{"compound": "N segregated to the coincidence interface between Cu(111) and Ru(0001)", "system": "solute coverage 1 atom per 0.72 nm², 13:12 coincidence cell, 16.1° rotation, Ru strained -2.7% and -2.7%", "method": "RPBE", "remark": "the same calculation in r2SCAN missed its lab check; an idealized interface, with no sites tried inside the Ru; the conductor would break within itself first", "Rice-Wang change in the work of separation per solute atom (negative if embrittling) (solute on the Cu fracture surface) [eV]": 1.06}
{"compound": "indium impurity at the CSL Σ5 (310)[001] symmetric tilt boundary in fcc copper", "system": "area per solute atom of 0.81 nm²", "method": "r²SCAN", "remark": "only its sign was checked against measurements", "Rice-Wang change in the work of separation per solute atom (negative if embrittling) (solute at its most stable site on either fracture surface) [eV]": -0.28, "change in the work of separation per area (solute at its most stable site on either fracture surface) [J/m²]": -0.06}
{"compound": "Co at the Σ9 (114)[1-10] symmetric tilt grain boundary in fcc Rh", "system": "one solute atom per 1.23 nm²", "method": "RPBE", "remark": "only its sign in r2SCAN was checked against measurements; the fracture surfaces are metastable", "Rice-Wang change in the work of separation per solute atom (negative if embrittling) (solute left where the cleavage finds it) [eV]": 0.08}
{"compound": "Al on the Si site at the Σ11 (113)[1-10] symmetric tilt grain boundary in fluorite NiSi2", "system": "area per solute atom of 0.72 nm²", "method": "GGA-PBEsol", "remark": "not checked against measurements", "Rice-Wang change in the work of separation per solute atom (negative if embrittling) (solute left where the cleavage finds it) [eV]": 0.52}
{"compound": "cobalt at the [1-10] tilt Σ11 (113) symmetric coincidence-site-lattice grain boundary in FCC Ir", "system": "area per solute atom of 0.86 nm²", "method": "RPBE", "remark": "only its sign in r2SCAN was checked against measurements", "Rice-Wang change in the work of separation per solute atom (negative if embrittling) (solute at its most stable site on either fracture surface) [eV]": -0.08}
{"compound": "interstitial N at the coincidence interface of Al-terminated θ-CuAl2(001) with two sheets of graphene", "system": "1 solute atom/1.08 nm², supercell matching 3:20 surface cells, rotation θ = 15°, ε(graphene) = 3.5%, -0.4%", "method": "RPBE+D4", "remark": "the same calculation in r2SCAN missed its lab check; an idealized interface, with no sites tried inside the graphene", "Rice-Wang change in the work of separation per solute atom (negative if embrittling) (solute on the CuAl2 fracture surface) [eV]": -0.09}
{"compound": "Ru substituting for Al at the Σ5 (310)[001] symmetric tilt grain boundary in CsCl-type NiAl", "system": "one solute atom per 0.78 nm²", "method": "GGA-PBEsol", "remark": "not checked against measurements", "Rice-Wang change in the work of separation per solute atom (negative if embrittling) (solute at its most stable site on either fracture surface) [eV]": 0.26}
{"compound": "manganese substituted for molybdenum at the (112)[1-10] symmetrical tilt grain boundary in C11b-structured MoSi2", "system": "area per solute atom of 0.82 nm²", "method": "GGA-PBEsol", "remark": "not checked against measurements", "Rice-Wang change in the work of separation per solute atom (negative if embrittling) (solute at its most stable site on either fracture surface) [eV]": -0.59}